{"compound": "titanium niobium aluminum carbide (TiNbAlC)", "space_group": "P-6m2", "method": "PET-OMAD-S (machine-learned potential)", "remark": "without LO-TO splitting", "highest phonon wavenumber at q = 0 (without LO–TO splitting) [cm-1]": 659}
{"compound": "SbGaN2", "space_group": "P3m1", "method": "SevenNet-0 (machine-learned potential)", "remark": "without LO-TO splitting", "highest phonon wavenumber at q = 0 (without LO–TO splitting) [cm-1]": 590}